DFT results

According to PBEsol+U, ScSnMoO6 [P42nm] has a maximum longitudinal piezoelectric coefficient e_33* of 0.70 C m⁻², a maximum longitudinal piezoelectric strain constant of 2.1 pC/N, a largest shear component of the piezoelectric strain tensor of 2.3 pC/N, an abs(d_h) of 1.5 pC/N, a piezoelectric voltage constant g_33 maximized over crystal orientation of 10.6 mV m/N and a (k_t²)_max of 0.7 %.
At the r2SCAN+rVV10 and r2SCAN level, MgSnSb2 [I-42d] shows a maximum longitudinal piezoelectric coefficient e_33* of 0.03 C m⁻², a maximum longitudinal piezoelectric strain constant of 0.5 pC/N, a largest shear component of the piezoelectric strain tensor of 1.7 pC/N, an abs(d_h) of 0.0 pC/N, a piezoelectric voltage constant g_33 maximized over crystal orientation of 4.6 mV m/N and a (k_t²)_max of 0.0 %.
At the DFT-r2SCAN level, SrZn(AsO4)(OH) [P212121] shows a maximum longitudinal piezoelectric coefficient e_33* of 0.20 C m⁻², a maximum longitudinal piezoelectric strain constant of 2.7 pC/N, a largest shear component of the piezoelectric strain tensor of 7.7 pC/N, an abs(d_h) of 0.0 pC/N, a piezoelectric voltage constant g_33 maximized over crystal orientation of 30.5 mV m/N and a (k_t²)_max of 0.3 %.
According to r2SCAN+U and HSE06, CrTiSbO6 [P42nm] has a maximum longitudinal piezoelectric coefficient e_33* of 0.54 C m⁻², a maximum longitudinal piezoelectric strain constant of 1.9 pC/N, a largest shear component of the piezoelectric strain tensor of 4.1 pC/N, an abs(d_h) of 1.6 pC/N, a piezoelectric voltage constant g_33 maximized over crystal orientation of 11.6 mV m/N and a (k_t²)_max of 0.5 %.